DFT results

Calculations on the band of the C-C stretch of CH3 bonded to C (mixed with the skeletal bend at C bonded to three C and Hf; one mode per cell) at the reacting site after the step N-H* + Hf(MeCp)2Me(OMe) → N-Hf(MeCp)2(OMe)* + CH4 on β-Si3N4(0001) with NH2 and NH coverages of 6.0 and 6.0 nm⁻² (cell area 1.5 nm²) with PBEsol (remark: the product may have lower forms) yield a bond length averaged over the stretching bonds of 1.494 Å. Calculations on substitutional iridium on the magnesium site (IrMg) in rutile MgF2 with HSE06 (remark: spin-orbit coupling matters here, and is left out; less sure for a partly filled d or f shell; the host's gap may be too narrow) yield a double donor level (2+/+) above E_v of 1.80 eV, a double donor level (2+/+) below E_c of 7.67 eV, a donor level (+/0) above E_v of 5.76 eV, a donor level (+/0) below E_c of 3.70 eV, an acceptor level (0/-) above E_v of 7.65 eV and an acceptor level (0/-) below E_c of 1.82 eV.